OH-terminated amorphous HfO₂ (6.7 OH nm⁻²), reaction [C6H6N]* + Hf(NO3)4 → NO3* + [C6H6N]Hf(NO3)3 at a full inhibitor layer of aniline (bound by aniline + OH* → C6H6N* + H2O; 4.2 per nm²), cell footprint 1.19 nm² / r²SCAN+rVV10 (remark: not checked against measurements; from a constrained structure, not a true saddle; one patch of a glass that a learned potential made; the true top may be higher) / transition-state energy (relative to the separated reactants): 0.92 eV
bare (110) face of tungsten, reaction Hf(NMe2)4 → C8H23HfN4* + H* (by C-H scission; Hf(NMe2)4 = tetrakis(dimethylamido)hafnium) at a full inhibitor layer of 1-hexene (bound by BuCHCH2 → C6H11* + ½ H2; 3.4 per nm²), less one molecule per cell,, cell footprint 1.48 nm² / rev-vdW-DF2//r²SCAN+rVV10 (remark: not checked against measurements) / transition-state energy (relative to the separated reactants): 0.18 eV / activation barrier (from the adsorbed state): 0.97 eV / shift of the transition-state energy by the inhibitor (inhibited less uninhibited surface, each at its best site): 3.22 eV / reaction energy (from the separated reactants to the adsorbed products): -0.43 eV